Task: estimate the r²SCAN result for N substituting for O in orthorhombic Cl5 Cs2 Ir1 O1 [#63] (site fraction 1/4).
Answer: lattice constant a 7.168 Å, lattice constant b 16.67 Å, lattice constant c 8.675 Å, mean distance from the doped site to its nearest neighbour 1.721 Å and change in volume per atom -0.036 %

Task: estimate the BEEF-vdW result for Nb5WSn2 [P-4m2].
Answer: density of states within about 0.4 eV of the Fermi level 0.998 states/eV per atom

Task: estimate the LDA result for neutral N at an interstitial site in hexagonal Sb2 Ti6 V1 [#189] (supercell of 27 atoms).
Answer: density of states within about 0.4 eV of the Fermi level 1.017 states/eV per atom

Q: What does r²SCAN give for the neutral P vacancy (next to 4 In) in trigonal Al1 In2 P1 Sb2 [#156] (pure-element reservoirs, 48-atom supercell) (remark: doubtful)?
A: The formation energy is 2.03 eV.

Q: What does r²SCAN+D3(BJ)-ATM give for N substituting for S in vysotskite (PdS) [P42/m] (1 in 16)?
A: The substitution energy is 3.60 eV.

Task: estimate the r²SCAN result for tetragonal Cu4 Ni1 Pt2 Rh1 [#139].
Answer: density 13.14 g/cm³, mean distance to the nearest neighbour 2.604 Å, lattice constant a 5.314 Å, lattice constant c 7.212 Å, mean distance from Cu to its 12 nearest neighbours 2.622 Å and mean distance from Ni to its 12 nearest neighbours 2.622 Å

Q: What does r²SCAN give for orthorhombic Fe2 Mn1(001) [#69] (slab thickness = 17.9 Å)?
A: The magnetic moment is 1.86 μB per atom.

Q: What does r²SCAN+rVV10 give for monoclinic ferrous niobate (FeNb2O6) [#12]?
A: The formation energy is -2.57 eV per atom.

Q: What does HSE06 give for Cr substituting for W in trigonal C4 Si1 Ti2 W1 [#156] (site fraction 1/4)?
A: The substitution energy is -0.66 eV.

Q: What does rMS-RPBEl give for Co substituting for Au in β-Ti3Au (25% Co-doped)?
A: The density of states within about 0.4 eV of the Fermi level is 1.156 states/eV per atom.

Task: estimate the PBEsol result for trigonal Ag1 Cu2 Sc3 Se6 [#162].
Answer: shear modulus (Hill average) 30.19 GPa, Young's modulus (Hill average) 80.76 GPa, highest zone-centre vibration of the computed cell 271.2 cm⁻¹, Poisson's ratio (Hill average) 0.337, longitudinal speed of sound in a polycrystal 4.510 km/s and transverse speed of sound in a polycrystal 2.235 km/s

Q: What does HSE06 give for Zn substituting for Ga in tetragonal Ga2 Rh3 V1 [#123] (site fraction 1/8)?
A: The density of states within about 0.4 eV of the Fermi level is 0.396 states/eV per atom.